Computed values

Formula  Symmetry  System  Method  Remark  Result
Wadsley–Roth Nb9VO25  -  oxygen vacancy (Vac_{O}), Wyckoff position 8g (0.18, 0.78, 0.01)  r²SCAN with HSE06 band edges  further charges may be stable; By its imaginary polar vibration the perfect crystal would distort at 0 K, and these numbers are for the undistorted form  transition level above valence band (+2/+1) 3.50 eV; transition level below conduction band (+2/+1) 0.00 eV; transition level above valence band (+1/0) 3.51 eV; transition level below conduction band (+1/0) 0.00 eV
2H-WSe2  P63/mmc  P on Se's site next to Ta on W's site  HSE06  -  transition level above valence band (0/-1) 0.19 eV; transition level below conduction band (0/-1) 1.26 eV; transition level above valence band (-1/-2) 0.64 eV; transition level below conduction band (-1/-2) 0.81 eV
eulytite-type bismuth orthogermanate  -  nickel dopant on a germanium site (NiGe)  HSE06  -  transition level above valence band (-2/-3) 4.72 eV; transition level below conduction band (-2/-3) 0.24 eV
beta-trisilicon tetranitride  P6_3/m, hexagonal  hydrogen dopant on a nitrogen site (HN), 2c position, (x, y, z) = (1/3, 2/3, 0.25)  r²SCAN with HSE06 band edges  -  transition level above valence band (+2/0) 2.10 eV; transition level below conduction band (+2/0) 3.67 eV; transition level above valence band (0/-2) 4.45 eV; transition level below conduction band (0/-2) 1.32 eV
monoclinic HfO2  P21/c  W on Hf's site next to interstitial O  r2SCAN  the host may rearrange around W_Hf–O_i(-3); the host may rearrange around W_Hf–O_i(-4)  transition level above valence band (-3/-4) 4.77 eV
Mg3SeS2  Immm, orthorhombic  nitrogen dopant on a selenium site (NSe)  r²SCAN with HSE06 band edges  further charges may be stable  transition level above valence band (0/-1) 0.60 eV; transition level below conduction band (0/-1) 2.62 eV
gallium orthoniobate  C2/m, monoclinic  nitrogen dopant on an oxygen site (NO), Wyck. 4i, x/a = 0.36, y/b = 0, z/c = 0.3  HSE06  -  transition level above valence band (+1/0) 1.20 eV; transition level below conduction band (+1/0) 3.92 eV; transition level above valence band (0/-1) 2.19 eV; transition level below conduction band (0/-1) 2.93 eV
ordered Cd0.5Zn0.5Se  Cm, monoclinic  zinc vacancy (VZn), Wyck. 2a, frac. coords. 0.49 0 0.48  HSE06  further charges may be stable  transition level above valence band (+2/0) 0.26 eV; transition level below conduction band (+2/0) 1.58 eV; transition level above valence band (0/-2) 0.70 eV; transition level below conduction band (0/-2) 1.15 eV
wurtzite beryllium monoxide  -  vacancy-lithium pair (VBe–LiBe)  HSE06  Li_Be–v_Be can rearrange into a lower defect  transition level above valence band (0/-1) 1.56 eV; transition level below conduction band (0/-1) 8.01 eV; transition level above valence band (-1/-2) 2.38 eV; transition level below conduction band (-1/-2) 7.19 eV; transition level above valence band (-2/-3) 3.34 eV; transition level below conduction band (-2/-3) 6.24 eV
Ag3AuSe2  I4_132, cubic  bromine dopant on a selenium site (BrSe)  HSE06  -  transition level above valence band (+1/0) 0.89 eV; transition level below conduction band (+1/0) 0.00 eV
Na3AgO2  Ibam  Ca on Na's site, site 4a at 0 0 0.25  r²SCAN with HSE06 band edges  -  transition level above valence band (+1/0) 2.08 eV; transition level below conduction band (+1/0) 0.20 eV
Cd3BeSe4  P-43m  Be vacancy  r²SCAN+rVV10 with HSE06 band edges  -  transition level above valence band (-1/-2) 0.94 eV; transition level below conduction band (-1/-2) 1.19 eV